DFT-r2SCAN run on In5Y3 (Cmcm) finished: reflectivity at 450 nm = 52 %, reflectivity at 550 nm = 53 %, reflectivity at 633 nm = 56 %, reflectivity at 650 nm = 56 %
DFT-r2SCAN run on BaIn4Ir (Pmma) finished: reflectivity at 450 nm = 55 %, reflectivity at 550 nm = 59 %, reflectivity at 633 nm = 61 %, reflectivity at 650 nm = 61 %
DFT-r2SCAN run on MgGaN (P4/nmm) finished: reflectivity at 450 nm = 39 %, reflectivity at 550 nm = 60 %, reflectivity at 633 nm = 67 %, reflectivity at 650 nm = 68 %
DFT-r2SCAN run on As4LaNi6 (P-6m2) finished: reflectivity at 450 nm = 41 %, reflectivity at 550 nm = 46 %, reflectivity at 633 nm = 47 %, reflectivity at 650 nm = 47 %
DFT-r2SCAN run on Ga8RhY2 (P4/mmm) finished: reflectivity at 450 nm = 65 %, reflectivity at 550 nm = 63 %, reflectivity at 633 nm = 63 %, reflectivity at 650 nm = 64 %
DFT-r2SCAN run on Ca2GaGe3 (Cm) finished: reflectivity at 450 nm = 55 %, reflectivity at 550 nm = 52 %, reflectivity at 633 nm = 54 %, reflectivity at 650 nm = 55 %
r²SCAN+rVV10 run on Ba2InSb2 (Cmc2_1) finished: reflectivity at 450 nm = 41 %, reflectivity at 550 nm = 37 %, reflectivity at 633 nm = 33 %, reflectivity at 650 nm = 33 %
DFT-r2SCAN run on Ga16Ni3Y4 (P4/mmm) finished: reflectivity at 450 nm = 63 %, reflectivity at 550 nm = 62 %, reflectivity at 633 nm = 60 %, reflectivity at 650 nm = 61 %
DFT-r2SCAN run on ScZn8 (I4/mmm) finished: reflectivity at 450 nm = 68 %, reflectivity at 550 nm = 71 %, reflectivity at 633 nm = 75 %, reflectivity at 650 nm = 76 %
DFT-r2SCAN run on Ge2La6Si (Immm) finished: reflectivity at 450 nm = 52 %, reflectivity at 550 nm = 54 %, reflectivity at 633 nm = 58 %, reflectivity at 650 nm = 58 %
DFT-r2SCAN run on CuGa6Ru5 (Immm) finished: reflectivity at 450 nm = 44 %, reflectivity at 550 nm = 48 %, reflectivity at 633 nm = 50 %, reflectivity at 650 nm = 50 %
DFT-r2SCAN run on ordered CaNi2Ge1.5Si0.5 (P-4m2) finished: reflectivity at 450 nm = 43 %, reflectivity at 550 nm = 56 %, reflectivity at 633 nm = 63 %, reflectivity at 650 nm = 65 %
DFT-r2SCAN run on AuPt2Rh (P4/mmm) finished: reflectivity at 450 nm = 67 %, reflectivity at 550 nm = 70 %, reflectivity at 633 nm = 73 %, reflectivity at 650 nm = 73 %
DFT-r2SCAN run on Sc6Pd5Sn (Cmmm) finished: reflectivity at 450 nm = 27 %, reflectivity at 550 nm = 35 %, reflectivity at 633 nm = 49 %, reflectivity at 650 nm = 52 %
DFT-r2SCAN run on AlAuCaMg (Cmc2_1) finished: reflectivity at 450 nm = 58 %, reflectivity at 550 nm = 53 %, reflectivity at 633 nm = 51 %, reflectivity at 650 nm = 51 %
DFT-r2SCAN run on NS5Y5 (C2/m) finished: reflectivity at 450 nm = 13 %, reflectivity at 550 nm = 6 %, reflectivity at 633 nm = 11 %, reflectivity at 650 nm = 13 %
DFT-r2SCAN run on F8GaTl2 (C2/m) finished: reflectivity at 450 nm = 4 %, reflectivity at 550 nm = 2 %, reflectivity at 633 nm = 7 %, reflectivity at 650 nm = 13 %
DFT-r2SCAN run on Al5AuBaPt (Imm2) finished: reflectivity at 450 nm = 57 %, reflectivity at 550 nm = 51 %, reflectivity at 633 nm = 52 %, reflectivity at 650 nm = 53 %
DFT-r2SCAN run on GaRu2W (Fm-3m) finished: reflectivity at 450 nm = 59 %, reflectivity at 550 nm = 55 %, reflectivity at 633 nm = 52 %, reflectivity at 650 nm = 51 %
DFT-r2SCAN run on Y4Rh3Ga16 (P4/mmm) finished: reflectivity at 450 nm = 58 %, reflectivity at 550 nm = 58 %, reflectivity at 633 nm = 60 %, reflectivity at 650 nm = 61 %
DFT-r2SCAN run on Al5PdRh4 (P4/mmm) finished: reflectivity at 450 nm = 38 %, reflectivity at 550 nm = 47 %, reflectivity at 633 nm = 53 %, reflectivity at 650 nm = 54 %
DFT-r2SCAN run on LaLiTl2 (Fm-3m) finished: reflectivity at 450 nm = 62 %, reflectivity at 550 nm = 57 %, reflectivity at 633 nm = 63 %, reflectivity at 650 nm = 64 %
DFT-r2SCAN run on FeMgSc2 (P4/mmm) finished: reflectivity at 450 nm = 54 %, reflectivity at 550 nm = 55 %, reflectivity at 633 nm = 53 %, reflectivity at 650 nm = 53 %
DFT-r2SCAN run on InN2PTi4 (P-6m2) finished: reflectivity at 450 nm = 51 %, reflectivity at 550 nm = 53 %, reflectivity at 633 nm = 55 %, reflectivity at 650 nm = 54 %